Calculated properties

O-site N dopant in a-InGaZnO4 (270 K/ps quench), O site, original bond lengths Ga–O 1.87 Å, Zn–O 2.03 and 2.05 Å, In–O 2.26 Å by DFT (r2SCAN) (remark: a learned potential made the glass; not checked against measurements, and a related check on crystals missed; one site in one model) -> E(+1/−1) - E_VBM 0.52 eV
4H-SiC [P63mc], interstitial Fe, net spin 1 μB at charge -1 and 0 μB at charge -2 by HISS (remark: this method missed its lab check) -> E(−1/−2) - E_VBM 3.51 eV, E_CBM - E(−1/−2) 0.17 eV
monoclinic hafnium dioxide [P21/c, monoclinic], selenium substituting for oxygen (Se_O), on O bonded to 3 Hf at 2.08 Å on average, magnetization 1 μB per cell at charge +1 and 0 μB per cell at charge 0 by DFT (r2SCAN) (remark: it has rearranged away from the named sites; one charge is never the lowest (negative U); this method missed its lab check) -> E(+1/0) - E_VBM 1.30 eV, E_CBM - E(+1/0) 3.29 eV
Cr on W's site beside O on Se's site in free-standing monolayer 2H-WSe2 by r²SCAN+rVV10 (remark: such values missed their lab check) -> E(0/−1) - E_VBM 1.21 eV, E_CBM - E(0/−1) 0.49 eV, absolute (0/-1) transition level (vacuum level = 0) -4.13 eV, E(−1/−2) - E_VBM 2.36 eV, E_CBM - E(−1/−2) -0.66 eV, absolute (-1/-2) transition level (vacuum level = 0) -2.98 eV
beta-gallia, chromium substituting for gallium (Cr_Ga), lowest-energy configuration for each charge state by DFT (r2SCAN) (remark: not checked against measurements) -> E(+1/0) - E_VBM 0.80 eV, rate of change with pressure of ET − EV for the (+1/0) level 14 meV/GPa, rate of change with pressure of EC − ET for the (+1/0) level 31 meV/GPa
molybdenite (molybdenum(IV) sulfide) [P63/mmc, hexagonal], iron interstitial (Fe_i) by r²SCAN+rVV10 with HSE06 band edges (remark: a lower state may be missing; less sure for a partly filled d or f shell; a charge may not be stable) -> E(+2/+1) - E_VBM 0.12 eV, E_CBM - E(+2/+1) 1.36 eV, E(0/−1) - E_VBM 1.29 eV, E_CBM - E(0/−1) 0.19 eV, E(−1/−2) - E_VBM 1.38 eV, E_CBM - E(−1/−2) 0.09 eV
β-Si3N4 [P63/m], Ge on Si's site next to a vacancy of N, on the N site with 3 Si neighbours at a mean 1.73 Å, net spin 0 μB at charge +1 and 1 μB at charge 0, in a metastable form at charge +1 by HISS (remark: this method missed its lab check) -> E(+1/0) - E_VBM 3.17 eV, E_CBM - E(+1/0) 3.46 eV
zinc-blende boron nitride, phosphorus substituting for nitrogen (P_N) by hybrid DFT (HSE06) (remark: the host's gap may be too narrow) -> E(+1/0) - E_VBM 0.35 eV, E_CBM - E(+1/0) 5.44 eV
Nb on W's site in free-standing monolayer 2H-WS2 by dielectric-dependent range-separated hybrid r²SCAN (remark: such values missed their lab check) -> E(0/−1) - E_VBM 0.93 eV, E_CBM - E(0/−1) 1.99 eV, absolute (0/-1) transition level (vacuum level = 0) -5.50 eV
wurtzite GaN [P63mc], B on Ga's site next to interstitial N, in its lowest form at each charge by hybrid DFT (HSE06) (remark: not checked against measurements) -> E(+1/0) - E_VBM 1.44 eV, rate of change with pressure of ET − EV for the (+1/0) level -9 meV/GPa, rate of change with pressure of EC − ET for the (+1/0) level 47 meV/GPa
diamond cubic Si [Fd-3m], Ge on Si's site next to interstitial H, net spin 1 μB at charge 0 and 0 μB at charge -1, in a metastable form at charge 0 by HISS (remark: one charge is never the lowest (negative U); this method missed its lab check) -> E(0/−1) - E_VBM 0.62 eV, E_CBM - E(0/−1) 0.80 eV
t-zirconium oxide, copper substituting for zirconium (Cu_Zr) by DD-RSH-CAM (remark: less sure for a partly filled d or f shell; this method missed its lab check) -> E(−2/−3) - E_VBM 5.15 eV, E_CBM - E(−2/−3) 1.51 eV
sapphire (aluminium oxide), molybdenum interstitial (Mo_i) by r²SCAN with HSE06 band edges (remark: a lower state may be missing; less sure for a partly filled d or f shell; an unsure finite-size correction; the host's gap may be too narrow) -> E(+2/+1) - E_VBM 5.22 eV, E_CBM - E(+2/+1) 2.89 eV
substitutional S on the Sn site in freestanding 1T-SnS2 monolayer by r²SCAN+rVV10 (remark: such values missed their lab check) -> E(0/−1) - E_VBM 2.04 eV, E_CBM - E(0/−1) -0.08 eV, absolute (0/-1) transition level (vacuum level = 0) -5.08 eV, E(−1/−2) - E_VBM 2.56 eV, E_CBM - E(−1/−2) -0.61 eV, absolute (-1/-2) transition level (vacuum level = 0) -4.55 eV
added Mo atom in a-Zn2SiO4, lowest-energy site per supercell, averaged over supercells by DFT (r2SCAN) (remark: not checked against measurements; a learned potential made the glass; charge or spin leaves the guest in some cells; an electronic state is unsure) -> E(+1/0) - E_VBM 2.60 eV
hexagonal La2O3 [P-3m1], Gd on La's site by hybrid DFT (HSE06) (remark: r2SCAN misplaces the host's 4f levels; the carriers may be the host's own; a charge may not be stable; the host's gap may be too narrow) -> E(+2/0) - E_VBM 0.92 eV, E_CBM - E(+2/0) 4.35 eV